Relaxed structures from a DFT study of C on As's site at the As core of the 30° Shockley partial in AlAs (F-43m)

They can include metastable forms and reference structures, such as a clean host or a free molecule. Learned potentials proposed many of the starting structures, and made any amorphous part.

The defect in the dipole's cell (Al288As287C, charge -1), relaxed in r2SCAN:
576
Lattice="21.4726 -19.6914 0.9582 20.3661 19.6914 -0.876 0 0 16.0645" pbc="T T T"
As 12.513 9.416 -0.377
Al 14.85 10.228 -0.254
Al 28.803 10.312 -0.313
As 17.206 6.122 -0.205
As 24.195 6.143 -0.176
Al 19.532 6.941 -0.173
Al 26.509 6.974 -0.232
As 19.512 9.401 -0.186
As 26.496 9.436 -0.235
Al 21.835 10.219 -0.181
As 14.879 12.693 -0.228
Al 17.214 13.51 -0.153
Al 24.156 13.495 -0.176
Al 17.259 3.659 -0.138
Al 24.256 3.683 -0.12
As 21.838 12.678 -0.146
As 17.284 15.97 -0.064
As 24.193 15.952 -0.099
Al 15.17 0.35 0.04
Al 22.058 0.399 0.028
Al 19.621 16.803 -0.042
As 12.945 -0.585 0.129
Al 26.901 -2.862 0.223
Al 12.595 -3.111 0.322
As 29.341 -6.953 0.383
As 31.692 -3.597 0.37
Al 31.67 -6.082 0.473
Al 10.745 -5.843 0.47
C 10.746 -3.863 0.46
As 8.482 -6.934 0.593
Al 6.144 -2.937 0.712
Al 34.049 -2.817 0.826
As 6.157 -0.453 0.854
Al 3.928 0.433 0.958
As 41.282 -0.423 1.064
Al 38.982 0.411 1.129
As 34.212 -0.372 1.225
As 4.243 2.879 1.206
Al 6.61 3.663 1.271
As 6.657 6.131 1.373
Al 34.542 3.762 1.475
As 34.579 6.212 1.51
As 32.235 3.026 1.634
Al 9.001 6.928 1.553
Al 11.346 10.264 1.609
As 9.622 -0.692 1.749
As 11.436 2.802 1.665
As 13.704 6.129 1.708
Al 29.954 7.028 1.654
As 29.937 9.472 1.673
Al 13.753 3.665 1.783
Al 27.721 3.691 1.826
As 20.705 6.13 1.842
As 27.664 6.152 1.768
Al 16.035 6.948 1.789
Al 23.024 6.949 1.831
As 16.022 9.41 1.766
As 22.999 9.406 1.821
Al 18.351 10.226 1.82
Al 25.316 10.227 1.778
As 25.313 12.679 1.812
As 30.078 -0.427 1.918
As 18.448 2.854 1.891
As 25.418 2.861 1.893
Al 20.766 3.672 1.902
As 18.368 12.688 1.856
Al 20.694 13.507 1.873
Al 23.081 16.796 1.933
As 23.248 -0.422 2.037
Al 11.78 0.376 2.033
Al 25.555 0.404 2.003
As 20.754 15.968 1.959
Al 9.78 -3.176 2.072
As 16.283 -0.423 2.1
Al 18.585 0.399 2.052
As 18.76 -16.816 2.208
Al 21.077 -15.988 2.169
As 21.142 -13.527 2.247
Al 21.128 -6.149 2.25
As 21.065 -3.692 2.179
Al 16.355 -2.881 2.182
Al 23.383 -2.877 2.182
Al 16.522 -12.682 2.307
Al 23.466 -12.711 2.255
As 16.524 -10.229 2.332
As 23.489 -10.249 2.283
Al 18.837 -9.418 2.287
Al 25.817 -9.435 2.326
As 18.813 -6.962 2.268
As 25.809 -6.973 2.297
As 14.046 -3.706 2.258
As 28.094 -3.689 2.271
Al 30.419 -2.829 2.306
Al 32.211 0.673 2.301
Al 11.87 -9.373 2.435
As 11.832 -6.918 2.428
Al 14.15 -6.152 2.361
Al 28.137 -6.148 2.366
As 30.495 -10.282 2.468
As 32.84 -6.947 2.513
Al 7.256 -6.187 2.587
As 7.384 -3.75 2.624
Al 35.186 -6.158 2.728
Al 7.536 0.361 2.731
As 35.244 -3.696 2.815
Al 37.6 -2.884 2.91
As 2.847 -0.428 2.973
Al 0.558 0.416 3.033
As 37.819 -0.428 3.115
Al 35.517 0.38 3.215
As 7.83 2.792 3.261
As 35.662 2.864 3.443
Al 33.421 7.03 3.53
Al 10.19 3.579 3.604
As 10.182 6.068 3.59
As 12.513 9.414 3.64
Al 31.141 3.835 3.673
As 31.098 6.268 3.659
Al 12.51 6.935 3.693
Al 28.78 10.261 3.697
As 14.938 2.851 3.833
As 28.886 2.864 3.823
As 17.21 6.131 3.812
As 24.19 6.135 3.837
Al 19.537 6.947 3.844
Al 26.502 6.963 3.781
As 19.519 9.408 3.829
As 26.473 9.418 3.779
Al 14.848 10.233 3.763
Al 21.843 10.228 3.833
As 14.871 12.7 3.79
Al 24.179 13.511 3.832
As 21.942 2.855 3.918
Al 17.269 3.67 3.882
Al 24.251 3.677 3.893
As 21.857 12.69 3.868
Al 17.207 13.511 3.866
As 24.268 15.975 3.896
As 26.684 -0.421 4.045
Al 22.081 0.399 4.033
Al 28.989 0.386 3.962
As 17.266 15.972 3.962
Al 19.601 16.802 3.978
As 19.781 -0.422 4.051
Al 15.066 0.399 4.078
As 22.225 -16.812 4.171
Al 17.6 -15.991 4.23
Al 24.559 -15.989 4.179
As 17.561 -3.693 4.19
As 24.567 -3.698 4.212
Al 19.877 -2.879 4.17
Al 26.89 -2.869 4.246
As 12.739 -0.443 4.186
As 17.664 -13.526 4.3
As 24.628 -13.527 4.266
Al 19.98 -12.705 4.263
Al 26.963 -12.717 4.328
As 19.996 -10.243 4.292
As 26.996 -10.249 4.346
Al 22.317 -9.428 4.287
As 15.342 -6.971 4.342
As 22.3 -6.968 4.267
Al 24.625 -6.156 4.29
Al 17.645 -6.148 4.275
Al 12.943 -2.909 4.296
As 13.047 -10.213 4.416
Al 15.363 -9.419 4.35
As 29.344 -6.948 4.399
As 10.63 -3.657 4.403
As 31.707 -3.587 4.382
Al 29.331 -9.427 4.451
Al 10.704 -6.131 4.473
Al 31.675 -6.078 4.487
As 8.401 -6.984 4.597
Al 6.25 -2.918 4.672
Al 34.087 -2.846 4.83
As 6.447 -0.445 4.813
Al 4.11 0.402 4.939
Al 32.281 0.673 4.891
As 41.216 -0.424 5.094
Al 38.921 0.415 5.166
As 4.274 2.862 5.211
As 34.421 -0.437 5.26
Al 6.625 3.659 5.263
As 6.666 6.129 5.375
Al 34.563 3.77 5.473
As 34.582 6.222 5.522
Al 9.006 6.93 5.562
Al 11.347 10.266 5.623
As 11.397 2.784 5.707
As 32.277 3.005 5.653
As 13.694 6.119 5.729
Al 29.946 7.024 5.686
As 29.933 9.465 5.694
Al 13.738 3.651 5.81
Al 27.71 3.689 5.816
As 27.656 6.148 5.782
Al 16.03 6.944 5.805
Al 23.026 6.946 5.846
As 16.021 9.407 5.78
As 22.994 9.403 5.838
Al 18.352 10.225 5.834
Al 25.31 10.216 5.798
As 25.302 12.669 5.833
As 18.459 2.86 5.906
As 25.408 2.858 5.906
Al 20.776 3.674 5.918
As 20.708 6.132 5.858
As 18.374 12.687 5.868
Al 20.701 13.509 5.882
Al 23.1 16.803 5.923
As 30.273 -0.361 5.96
Al 18.613 0.405 6.038
Al 25.521 0.401 6.034
As 20.771 15.97 5.959
As 16.319 -0.423 6.055
As 23.223 -0.426 6.065
As 18.744 -16.814 6.225
Al 21.065 -15.986 6.187
As 21.054 -3.693 6.196
Al 16.424 -2.881 6.209
Al 23.375 -2.88 6.199
As 21.136 -13.524 6.264
Al 16.527 -12.681 6.323
Al 23.46 -12.702 6.272
As 23.489 -10.24 6.299
Al 18.836 -9.416 6.304
Al 25.819 -9.427 6.343
As 18.811 -6.959 6.288
As 25.817 -6.963 6.313
Al 21.127 -6.149 6.269
As 14.132 -3.715 6.291
As 28.118 -3.667 6.284
Al 30.448 -2.792 6.318
Al 11.66 0.379 6.267
As 16.524 -10.227 6.353
Al 11.89 -9.442 6.445
As 11.876 -7 6.441
Al 14.178 -6.17 6.353
Al 28.148 -6.133 6.381
As 30.497 -10.281 6.481
As 32.838 -6.944 6.53
Al 7.248 -6.221 6.631
Al 9.555 -3.024 6.579
As 7.248 -3.776 6.71
Al 35.182 -6.155 6.754
As 35.232 -3.693 6.858
Al 37.587 -2.875 6.94
As 2.88 -0.418 6.916
Al 0.581 0.416 7
Al 7.38 0.427 6.955
As 37.767 -0.415 7.175
As 9.548 -0.622 7.251
Al 35.466 0.445 7.304
As 7.785 2.852 7.302
As 35.658 2.907 7.472
Al 10.169 3.603 7.638
As 10.174 6.085 7.61
Al 33.421 7.016 7.555
Al 31.118 3.766 7.666
As 31.107 6.216 7.668
Al 12.508 6.942 7.711
As 12.514 9.419 7.656
Al 28.771 10.24 7.719
As 14.963 2.857 7.846
As 28.85 2.886 7.83
As 17.216 6.141 7.828
Al 26.497 6.948 7.801
As 19.516 9.41 7.846
As 26.466 9.404 7.798
Al 14.853 10.231 7.778
As 14.882 12.695 7.804
Al 29.023 0.436 7.914
As 21.941 2.854 7.939
Al 17.282 3.684 7.895
Al 24.253 3.674 7.913
As 24.185 6.131 7.856
Al 19.541 6.951 7.86
Al 21.838 10.224 7.851
As 21.843 12.683 7.886
Al 17.217 13.512 7.879
Al 24.161 13.497 7.855
As 24.191 15.956 7.93
As 26.721 -0.413 8.032
As 17.292 15.972 7.968
Al 19.633 16.804 7.991
As 19.751 -0.418 8.08
Al 15.233 0.411 8.073
Al 22.059 0.397 8.061
As 22.232 -16.814 8.177
Al 24.566 -15.99 8.181
As 17.579 -3.689 8.235
As 24.57 -3.692 8.227
Al 19.887 -2.874 8.199
As 12.991 -0.463 8.161
Al 17.605 -15.983 8.255
As 17.665 -13.52 8.32
As 24.63 -13.529 8.272
Al 19.98 -12.701 8.282
Al 26.968 -12.725 8.337
As 19.997 -10.24 8.309
Al 22.318 -9.425 8.305
As 22.304 -6.965 8.283
Al 24.628 -6.151 8.306
Al 17.643 -6.147 8.298
Al 13.01 -2.93 8.321
Al 26.897 -2.863 8.254
As 26.996 -10.255 8.36
Al 15.358 -9.42 8.372
As 15.333 -6.965 8.365
As 29.34 -6.953 8.415
As 31.692 -3.596 8.402
As 13.042 -10.223 8.459
Al 29.33 -9.431 8.466
Al 10.746 -6.3 8.498
Al 31.67 -6.081 8.506
As 10.769 -3.888 8.498
As 8.403 -7.012 8.624
Al 6.127 -2.905 8.737
Al 34.049 -2.815 8.859
As 6.161 -0.431 8.882
Al 3.922 0.437 8.988
As 41.285 -0.423 9.096
Al 38.984 0.411 9.161
As 4.24 2.883 9.238
As 34.211 -0.37 9.258
Al 6.601 3.679 9.303
As 6.655 6.143 9.405
Al 34.54 3.766 9.512
As 34.575 6.218 9.554
Al 9.002 6.931 9.587
Al 11.347 10.265 9.642
As 11.439 2.813 9.7
As 32.234 3.028 9.668
As 13.706 6.137 9.742
Al 29.952 7.016 9.691
As 29.936 9.459 9.71
As 9.605 -0.629 9.79
Al 13.76 3.675 9.819
As 27.661 6.145 9.803
Al 16.038 6.953 9.823
As 16.024 9.415 9.799
Al 25.311 10.22 9.816
As 25.307 12.675 9.847
As 18.453 2.859 9.925
As 25.416 2.857 9.926
Al 20.771 3.674 9.936
Al 27.72 3.684 9.86
As 20.706 6.132 9.876
Al 23.024 6.947 9.865
As 22.995 9.405 9.855
Al 18.354 10.23 9.853
As 18.372 12.691 9.889
Al 20.699 13.509 9.907
As 30.078 -0.426 9.952
Al 25.554 0.401 10.037
As 20.766 15.97 9.995
Al 23.096 16.798 9.979
As 16.297 -0.418 10.138
As 23.247 -0.424 10.072
Al 11.789 0.395 10.096
Al 18.598 0.405 10.089
As 18.76 -16.816 10.239
Al 21.077 -15.988 10.201
As 21.06 -3.691 10.222
Al 23.381 -2.879 10.219
As 21.141 -13.526 10.278
Al 16.521 -12.682 10.343
Al 23.466 -12.71 10.287
As 23.488 -10.248 10.314
Al 18.836 -9.417 10.322
As 18.813 -6.96 10.306
As 25.808 -6.973 10.329
Al 21.129 -6.149 10.285
As 28.093 -3.689 10.303
Al 16.423 -2.877 10.25
Al 30.418 -2.829 10.338
Al 32.211 0.675 10.334
As 16.522 -10.229 10.371
Al 25.817 -9.435 10.358
Al 14.175 -6.164 10.388
Al 28.137 -6.148 10.398
As 14.128 -3.706 10.353
As 30.496 -10.279 10.501
Al 11.89 -9.437 10.502
As 11.873 -6.993 10.534
As 32.841 -6.945 10.545
Al 9.586 -3.026 10.475
Al 7.253 -6.209 10.652
As 7.27 -3.759 10.7
Al 35.187 -6.157 10.76
As 35.246 -3.695 10.846
Al 7.514 0.403 10.771
Al 37.604 -2.884 10.941
As 2.852 -0.426 11.008
As 37.82 -0.428 11.147
Al 0.56 0.415 11.066
Al 35.518 0.38 11.247
As 7.822 2.818 11.296
As 35.663 2.864 11.476
Al 10.191 3.582 11.645
As 10.182 6.07 11.624
Al 33.421 7.032 11.585
Al 31.141 3.835 11.709
As 31.098 6.269 11.698
Al 12.51 6.935 11.729
As 12.514 9.414 11.674
Al 28.781 10.261 11.734
As 17.21 6.13 11.846
Al 26.502 6.963 11.815
As 26.473 9.418 11.813
Al 14.849 10.233 11.796
As 14.871 12.7 11.823
As 14.937 2.849 11.867
As 28.886 2.865 11.858
Al 17.267 3.669 11.916
Al 24.25 3.677 11.927
As 24.19 6.135 11.871
Al 19.537 6.947 11.878
As 19.519 9.408 11.863
Al 21.843 10.228 11.869
As 21.858 12.69 11.903
Al 17.207 13.511 11.899
Al 24.18 13.511 11.876
Al 28.989 0.386 11.996
As 21.942 2.854 11.954
As 17.268 15.972 11.993
As 24.269 15.976 11.959
Al 19.604 16.801 12.011
As 19.782 -0.423 12.091
As 26.685 -0.421 12.079
Al 15.063 0.396 12.114
Al 22.082 0.398 12.069
As 22.225 -16.813 12.203
Al 24.557 -15.988 12.213
As 24.567 -3.698 12.247
Al 19.879 -2.879 12.224
As 12.736 -0.446 12.231
Al 17.601 -15.991 12.263
As 17.665 -13.526 12.334
As 24.627 -13.526 12.298
Al 19.98 -12.705 12.295
As 19.997 -10.243 12.325
Al 22.317 -9.428 12.32
As 22.301 -6.968 12.301
Al 24.626 -6.156 12.324
Al 17.646 -6.148 12.317
As 17.565 -3.693 12.274
Al 26.891 -2.869 12.279
Al 26.963 -12.716 12.365
As 26.996 -10.248 12.38
Al 15.362 -9.416 12.392
As 15.342 -6.967 12.384
As 29.344 -6.948 12.43
As 31.707 -3.587 12.413
Al 12.939 -2.913 12.363
As 13.048 -10.211 12.502
Al 29.331 -9.426 12.484
Al 10.703 -6.127 12.54
Al 31.675 -6.077 12.519
As 8.401 -6.984 12.65
As 10.63 -3.65 12.619
Al 6.249 -2.91 12.785
Al 34.088 -2.847 12.861
As 6.447 -0.439 12.852
Al 32.281 0.672 12.924
Al 4.109 0.404 12.978
As 41.218 -0.424 13.127
Al 38.922 0.414 13.198
As 4.271 2.864 13.246
As 34.421 -0.438 13.291
Al 6.623 3.659 13.31
As 6.666 6.129 13.412
Al 34.565 3.767 13.509
As 34.587 6.216 13.565
Al 9.005 6.93 13.597
As 11.391 2.766 13.741
As 32.278 3.004 13.687
Al 29.949 7.038 13.722
As 29.936 9.48 13.733
Al 11.346 10.266 13.656
Al 13.727 3.638 13.847
As 13.691 6.109 13.762
As 27.66 6.157 13.817
Al 16.025 6.937 13.839
As 16.019 9.402 13.813
Al 25.314 10.22 13.835
As 18.452 2.852 13.939
As 25.41 2.862 13.939
Al 27.712 3.695 13.85
As 20.707 6.129 13.891
Al 23.025 6.947 13.88
As 22.997 9.403 13.872
Al 18.349 10.222 13.867
As 18.371 12.684 13.9
As 25.305 12.671 13.871
Al 20.697 13.507 13.917
As 30.274 -0.361 13.993
Al 20.77 3.671 13.952
As 20.763 15.968 13.996
Al 23.09 16.802 13.97
As 16.304 -0.433 14.091
As 23.225 -0.425 14.1
Al 18.6 0.397 14.073
Al 25.523 0.404 14.067
Al 21.066 -15.986 14.22
As 21.062 -3.694 14.239
Al 23.38 -2.879 14.236
As 18.746 -16.815 14.257
As 21.138 -13.525 14.296
Al 23.462 -12.703 14.305
As 23.49 -10.241 14.331
Al 18.838 -9.417 14.339
As 18.812 -6.961 14.326
As 25.818 -6.963 14.346
Al 21.127 -6.151 14.304
As 28.12 -3.668 14.316
Al 16.355 -2.89 14.274
Al 11.645 0.356 14.329
Al 16.528 -12.679 14.358
As 16.526 -10.225 14.39
Al 25.82 -9.428 14.377
Al 14.153 -6.148 14.382
Al 28.148 -6.133 14.414
As 14.043 -3.703 14.402
Al 30.45 -2.793 14.35
As 30.497 -10.281 14.514
Al 11.872 -9.371 14.514
As 11.84 -6.918 14.549
As 32.838 -6.945 14.562
Al 7.249 -6.205 14.697
Al 35.181 -6.156 14.786
As 7.334 -3.768 14.782
As 35.231 -3.694 14.889
Al 9.731 -3.168 14.974
Al 37.585 -2.877 14.97
As 2.878 -0.42 14.952
Al 0.581 0.416 15.034
Al 7.398 0.39 15.001
As 37.768 -0.417 15.206
As 9.555 -0.681 15.297
Al 35.467 0.44 15.335
As 7.791 2.827 15.335
As 35.662 2.9 15.504
As 10.173 6.08 15.642
Al 33.419 7.028 15.587
Al 10.168 3.595 15.67
Al 31.119 3.77 15.698
As 31.109 6.221 15.7
Al 12.505 6.937 15.742
Al 29.024 0.438 15.946
As 14.938 2.813 15.879
As 28.852 2.889 15.862
As 21.944 2.857 15.971
As 19.748 -0.418 16.112
As 26.723 -0.411 16.065
As 22.232 -16.814 16.21
Al 24.566 -15.992 16.217
Al 19.876 -2.874 16.23
Al 17.607 -15.984 16.287
As 24.63 -13.53 16.306
Al 19.983 -12.702 16.314
As 20.001 -10.242 16.341
Al 22.321 -9.426 16.338
As 22.307 -6.966 16.316
Al 24.63 -6.151 16.338
Al 17.629 -6.149 16.33
As 17.565 -3.692 16.266
As 24.576 -3.692 16.26
As 17.668 -13.521 16.352
Al 26.969 -12.728 16.374
As 26.997 -10.257 16.394
Al 15.355 -9.405 16.404
As 15.318 -6.955 16.397
As 13.04 -10.209 16.492
Al 29.33 -9.431 16.499
